formula & case & method & remark & result \\
\hline
gas-phase dissociative electron attachment e⁻ + Sn(CH2Ph)Cl3 → SnCl3 + CH2Ph⁻ & - & r2SCAN-D4//ωB97X-D3(BJ) & not checked against measurements & reaction threshold energy from thermochemistry at 0 K 1.30 eV \\
elementary step Ru(CH3)(CO)* + * → Ru(CH3)* + CO* on Ru(0001) & - & harmonic transition-state theory on optB88-vdW//rev-vdW-DF2 & the same calculation in rev-vdW-DF2 missed its lab check on barriers & log10 of the forward rate coefficient in s⁻¹ at 200 °C 9.9; log10 of the forward rate coefficient in s⁻¹ at 300 °C 10.5; log10 of the forward rate coefficient in s⁻¹ at 400 °C 10.9; log10(k_rev/s⁻¹) at 300 °C, per site at unit coverages 8.7 \\
amorphous Ga-Zn oxide (Ga:Zn = 1:1) & Ga atom (bonded to 4 O; 3.06 Å from the defect) at interstitial H (charge -1; as a hydroxyl; nearest metals Ga at 2.4 Å, Zn at 2.4 Å, Ga at 2.7 Å, Ga at 2.8 Å and Ga at 2.8 Å) & LAK on r2SCAN geometries & such values missed their lab check; a learned potential made the glass; metals trap two of the electrons, and in HSE06 such forms are almost never as stable as charge +1; includes a lasting rearrangement of the glass & ⁷¹Ga quadrupole coupling constant (C_Q) 15.8 MHz \\
conversion of Ta(NH)I5* + H* to Ta(NH)I4* + HI* on the N termination of ε-TaN(10-11) & - & harmonic transition-state theory on RPBE//rev-vdW-DF2 & the barrier may be far too high, as the path may not begin at the reactant's lowest pose; probably too high; only an estimate, as no saddle converged & log10(k_rev/s⁻¹) at 300 °C, per site at unit coverages -9.4 \\